Calculated properties

According to MS2, PdCa8 (Fm-3m, #225) (remark: doubtful) has a DOS within ~0.2 eV of E_F of 0.828 states/eV per atom.
According to mBJ, Sc3LaO6 (Imm2, #44) ((010)-plane biaxial strain: -1%) has a hole eff. mass (directional harmonic avg.) of 1.367 m₀.
According to PBEsol, Mo2Ba3O9 (R-3m, #166) has an elastic tensor component C33 of 166.2 GPa, an elastic tensor component C44 of 48.52 GPa, a ν (Hill average) of 0.270, a longitudinal sound speed in the polycrystalline material of 5.355 km s⁻¹, a v_t (polycrystal) of 3.005 km s⁻¹ and a Debye temperature from elastic wave velocities of 415.5 K.
At the PET-OMat-S (machine-learned potential) level, SnNa2Br4 (Cmmm, #65) shows a volume of 33 Å³ per atom.
According to optB88-vdW, Pb2SnCd3As3Sb3 (Cm, #8) has a DOS within ~0.4 eV of E_F of 0.170 states/eV per atom.
At the PBEsol level, Mg7CdS6Se2 (P3m1, #156) shows an elastic tensor component C13 of 38.57 GPa, an elastic tensor component C33 of 90.58 GPa, an elastic tensor component C44 of 14.59 GPa, a ν (Hill average) of 0.361, a longitudinal sound speed in the polycrystalline material of 5.321 km s⁻¹ and a v_t (polycrystal) of 2.482 km s⁻¹.
According to PBEsol, Co2LaP (Cmmm, #65) has a formation energy per atom of -0.7 eV/atom.
According to WC, MnWP2 (P63/mmc) has a magnetic moment per atom of 0.4 Bohr magnetons per atom.